Calculated properties

When NaRbPo in P4/nmm is calculated with hybrid DFT (HSE06), the heat of formation is -1.01 eV per atom.

When Sr2Fe3O5 in Cmmm is calculated with DFT (r2SCAN), the magnetic moment per atom is 1.12 μ_B/atom.

We ran DFT (r2SCAN) on Sn₂PbS₃ in P-3m1 (under uniaxial strain of -0.75% in the [1-100] direction) and found that its E_strain is 0.298 meV per atom and its longitudinal stress in uniaxial tension (+) or compression (−) is -0.475 GPa.

When La4PtO8 in Cmmm (at 3 GPa) is calculated with r2SCAN+D3(BJ)-ATM, the V/N is 14.1 Å³ per atom.